Computed values

Formula, Space group, System, Functional, Remark, E_f [eV per atom]
Cu4HfZrSe6, Pm, -, rev-vdW-DF2, -, -0.71
La2SeF2Cl2, R-3m, "sheet, 1 layer", r2SCAN+rVV10, doubtful: it includes the strain energy of another functional's geometry, -3.38